Formula & Space group & Case & Theory & Remark & Result & expt. \\
\hline
LiFeAs$_{2}$O$_{7}$ & C2 & - & DFT (PBEsol) & - & largest atomic spin magnetic moment 3.976 μ_B & ordered moment 4.28 μB (for Fe, incommensurate spiral structure, neutron powder diffraction) \\
GaB$_{2}$P$_{3}$ & Cmc2$_{1}$ & (100) biaxial strain, ε$_{∥}$ = +2.4%, ε$_{⊥}$ = 0 & HSE06@PBE & - & calculated direct gap E$_{g}$,dir 1.444 eV & - \\
MoCo & P4/mmm & - & DFT (PBE) & - & calculated electronic band gap 0.00 eV & - \\
HfSiC$_{2}$ & P6$_{3}$mc & - & PET-OMAD-S (machine-learned potential) & - & c$_{44}$ 28.70 GPa; VRH Poisson's ratio 0.347; polycrystalline P-wave velocity 5.722 km/s; transverse elastic wave velocity in the polycrystal 2.769 km/s; Debye temperature from elastic wave velocities 393.4 K & - \\
B$_{2}$NP & P$\bar{6}$m2 & - & DFT-LDA & - & bulk modulus B 95 GPa & - \\
perovskite BaZrS3 & Pnma & +2% biaxial strain in the (100) plane & r2SCAN meta-GGA & doubtful & relative permittivity ε$_{r}$ (electronic contribution, averaged over directions) 6.619; long-wavelength index of refraction (isotropic average) 2.573 & - \\
LaAs & P6$_{3}$/mmc & initialized in the wurtzite phase & DFT (PBEsol) & - & density 5.096 g/cm^3; mean nearest-neighbor separation 2.972 angstrom; a-axis lattice constant 5.147 angstrom; c-axis lattice parameter 6.073 angstrom; min. NN distance for La 2.972 angstrom & - \\
ordered PbZr$_{0.5}$Ti$_{0.5}$O$_{3}$ & R3m & - & WC & - & m$_{h}$* (harmonic average over directions) 0.621 m_e & - \\
GaB$_{3}$SbAs$_{3}$ & Ima2 & ordering with Cm symmetry, 42% of pairs unlike & MACE-MPA-0 (machine-learned potential) & - & E − E(R3m ordering) 25.72 meV per atom & - \\
c-HfO$_{2}$ & - & - & PBE0@PBE & - & calculated electronic band gap 6.27 eV & HfO2 (phase not stated): band gap 5.68 eV \\
AuGaO$_{2}$ & P3m1 & - & DFT (PBE) & doubtful: it includes the strain energy of another functional's geometry & ΔH$_{f}$ -0.65 eV atom⁻¹ & - \\
TiGeSiO$_{6}$ & P2 & - & r2SCAN meta-GGA & - & a-axis lattice constant 5.276 angstrom; lattice parameter b 5.931 angstrom; c-axis lattice parameter 5.422 angstrom; density 2.713 g/cm^3; mean nearest-neighbor separation 1.676 angstrom; β (conventional cell) 118.1 ° & - \\